Computed values

[PBE] zinc-blende CdTe, uniaxially strained by -1% along [111]: strain energy = 0.529 meV/atom, stress along the uniaxial loading direction (positive for tension) = -0.463 GPa
[PBE] CrMoC in P3m1: ρλ perpendicular to the c-axis = 8.511 10⁻¹⁶ Ω m², ρλ product along [001] = 6.362 10⁻¹⁶ Ω m²
[MACE-MPA-0+D3(BJ) (machine-learned potential)] rhombohedral Sb2Se3: frequency of the lowest Γ-point optical mode (negative values denote imaginary frequencies) = 56.28 cm⁻¹
[RPBE] HfCoNiSi2 in I-4m2, biaxial ε∥ = +3.6%, (110) plane: net spin moment = 0.12 Bohr magnetons per atom
[PBEsol] Mn2Fe2Co10NiPd in I4/mmm: net spin moment = 1.33 Bohr magnetons per atom
[PBE] NiPt in P3m1, antiferromagnetic order between adjacent (11-20) planes: a = 2.712 Å, c = 12.80 Å, D_calc = 15.55 g/cm^3, average nearest-neighbor distance ⟨dNN⟩ = 2.561 Å
[PBE] Y2GeO5 in C2/c (remark: doubtful): harmonic average of the effective mass of holes over crystal directions = 1.984 m_e
[LDA] zinc-blende InSb, biaxial ε∥ = +3%, (001) plane: frequency of the lowest Γ-point optical mode (negative values denote imaginary frequencies) = 170.2 cm⁻¹
[PBEsol] La2Pd2Bi in P4/mbm: E_form = -0.89 eV per atom
[LDA] cubic CsPbBr3 in Pm-3m, biaxial ε∥ = +1.5%, (001) plane: computed smallest valence-to-conduction band gap at the same k-point = 1.226 eV
[PBEsol] MgZn3S4 in P3m1, +3% biaxial strain in the (0001) plane: (0001) out-of-plane strain = -2.036 %
[MACE-MPA-0+D3(BJ) (machine-learned potential)] cubic CaTiO3 in Pm-3m: E_form = -3.32 eV per atom [experiment: CaTiO3 (Pnma): formation enthalpy = -1658.5 kJ/mol (298 K)]